PBEsol gives NbMoSi2C4 in P3m1 a min. optical phonon freq. at Γ (imag. as negative) of 70.90 cm^-1. MACE-MPA-0 (machine-learned potential) predicts that Al5Ni2Nb in I4/mmm has a min. optical phonon freq. at Γ (imag. as negative) of 136.6 cm^-1. LDA predicts that Ga2U in P6/mmm (remark: doubtful: the cell's symmetry or starting geometry may have kept it from a lower structure) has a min. optical phonon freq. at Γ (imag. as negative) of 115.3 cm^-1. MACE-MPA-0 (machine-learned potential) predicts that PdCuSn in P4/nmm has a min. optical phonon freq. at Γ (imag. as negative) of 56.01 cm^-1. HSEsol predicts that AlW4GeC2 in P-6m2 has a min. optical phonon freq. at Γ (imag. as negative) of 55.25 cm^-1. AM05 predicts that SnFeBe4 in F-43m has a min. optical phonon freq. at Γ (imag. as negative) of 200.1 cm^-1. PBEsol gives LaMg6Ca in P-6m2 a min. optical phonon freq. at Γ (imag. as negative) of 52.16 cm^-1. PBEsol gives Zn4STe3 in P3m1 a min. optical phonon freq. at Γ (imag. as negative) of 33.35 cm^-1.